formula & functional & remark & E_ads (vs. isolated atom, negative = bound) [eV] \\
\hline
Cu adatom on a pseudomorphic monolayer of Pd on Cu(100) & r2SCAN+rVV10 & this method missed its lab check on metal adatoms; the adatom is partly embedded, or the surface buckles under it; the added element's arrangement is assumed & -3.662 \\